Computed values

hydroxylated α-cristobalite SiO2(101) (single silanols, 4.9 OH/nm²), band of the symmetric Ir-C stretch of CH bonded to two C and Ir (mixed with the skeletal bend at CH bonded to two C and Ir; one mode per cell) at the reacting site after the step O-H* + Ir(EtCp)(cod) → O-Ir(cod)* + EtCpH (cod = 1,5-cyclooctadiene), computational cell 1.6 nm² in area / r2SCAN+rVV10 (remark: such values missed their lab check in r2SCAN+rVV10; the product may have lower forms) / harmonic wavenumber 561 cm-1 / harmonic wavenumber with D in place of H 525 cm-1
amorphous oxide of In and Zn in the atomic ratio 5:1, O atom (bonded to 4 In; 2.61 Å from the defect) at interstitial H (charge +1; as a hydroxyl; nearest metals Zn at 2.4 Å, In at 2.6 Å, In at 2.7 Å, In at 3.0 Å and In at 3.1 Å) / r²SCAN (remark: such values missed their lab check; a learned potential made the glass) / quadrupole coupling C_Q of ¹⁷O 3.51 MHz / field-gradient asymmetry η 0.83
orthorhombic Ni2Si (space group #62), S at a vacancy trap on the Si sublattice, S in 9-fold Ni coordination / r²SCAN / Bader charge of S -0.67 e / Bader volume of S 13.0 Å³
*SiFI₃ → *SiFI₂ + *I on the Co/Si-terminated CoSi₂(110) facet / harmonic transition-state theory on RPBE//rev-vdW-DF2 / log10 of the backward rate constant in s⁻¹ (300 °C, per site at unit coverages) -0.7 / log10 of the reaction probability per collision from the gas (300 °C) -8.6
dissociation of adsorbed Ta(CH3O)5(NH) to adsorbed Ta(CH3O)5 and NH on N-terminated ε-TaN(10-11) / harmonic transition-state theory on optB88-vdW//rev-vdW-DF2 (remark: the same calculation in rev-vdW-DF2 missed its lab check on barriers; a much lower path may exist) / log10 of the forward rate constant in s⁻¹ (200 °C) -4.9 / log10 of the forward rate constant in s⁻¹ (300 °C) -1.5 / log10 of the forward rate constant in s⁻¹ (400 °C) 0.8 / log10 of the backward rate constant in s⁻¹ (300 °C, per site at unit coverages) -11.1
RuHF4* + H* → RuF4* + H2* on Ru(0001) / harmonic transition-state theory on RPBE//rev-vdW-DF2 (remark: the saddle has no imaginary mode on a rigid slab) / log10 of the forward rate constant in s⁻¹ (200 °C, per site at unit coverages) 3.5 / log10 of the forward rate constant in s⁻¹ (300 °C, per site at unit coverages) 5.4 / log10 of the forward rate constant in s⁻¹ (400 °C, per site at unit coverages) 6.7 / log10 of the backward rate constant in s⁻¹ (300 °C, per site at unit coverages) 8.2
B diffusion within the Σ5 symmetric tilt grain boundary with (310) boundary plane and [001] tilt axis in fcc Ir / RPBE (remark: the same calculation in r2SCAN missed its lab check) / energy of the substitutional B above the most stable state of B there 1.09 eV / energy of the interstitial B above the most stable state of B there 0.00 eV
reaction Zr(cyclo[C(CH2)CHCHCHCH])(CH3O)(MeCp)(CH3)* → Zr(CH3O)(MeCp)(CH3)* + cyclo[C(CH2)CHCHCHCH]* on Si-terminated ZrSi2(021) (axes c < a < b) / rev-vdW-DF2 (remark: this method puts whole depositions too far uphill) / reaction energy (each species adsorbed separately) -1.09 eV
amorphous oxide of In and Zn in the atomic ratio 2:1, O atom (bonded to 3 In and 1 Zn; 3.33 Å from the defect) at an O vacancy with one H 3.8 Å away (charge -1; as H on metal; the missing O was bonded to 3 In and 1 Zn; the metals nearest to the vacant site are Zn at 1.8 Å, In at 1.8 Å, In at 2.2 Å, Zn at 2.9 Å and In at 3.2 Å) / LAK on r2SCAN geometries (remark: such values missed their lab check; a learned potential made the glass; it may ionize in a larger cell; metals trap two of the electrons, and in HSE06 such forms are almost never as stable as charge +1) / quadrupole coupling C_Q of ¹⁷O 2.24 MHz
Hf0.5Zr0.5O2 (polar orthorhombic, No. 29) doped with Y on 12.5% of cation sites and F on 6.25% of anion sites, fully relaxed at zero stress, one Hf14Zr14Y4O60F4 special quasirandom structure, uniform switching path that exchanges the polar and spacer layers / r²SCAN (remark: the same calculation in r2SCAN+rVV10 missed its lab check; real films switch at far lower fields) / intrinsic coercive field from the path's steepest slope (forward) 11.5 MV/cm / intrinsic coercive field from the path's steepest slope (backward) 3.8 MV/cm
surface reaction SiH2I2* → SiH2I* + I* on CsCl-type RuSi (110), Ru/Si-terminated, carrying 7.2 Cl per nm² beforehand, slab area 0.97 × 10⁻¹⁴ cm² per cell / harmonic transition-state theory on RPBE//rev-vdW-DF2 (remark: the layer rearranges into a higher form than its reference, and a lower one may exist; an adsorbed state may be short-lived; the surface itself rearranges; only an estimate, as no saddle converged; the reactant is unbound in this method, so this means little) / log10 of the forward rate constant in s⁻¹ (200 °C) 3.0 / log10 of the forward rate constant in s⁻¹ (300 °C) 4.6 / log10 of the forward rate constant in s⁻¹ (400 °C) 5.7
antipolar orthorhombic (Pbca) ZrO2 doped with 12.5 cat.% Al, charge-compensated by oxygen vacancies on 3.12% of the O sites, epitaxial constraint: polar phase (111), biaxial strain 0%, orientation of lowest energy for this phase, 1 SQS, Zr28Al4O62 / r2SCAN+rVV10 (remark: not checked against measurements; the polar phase is strongly distorted) / energy relative to the polar Pca21 film 34.7 meV per formula unit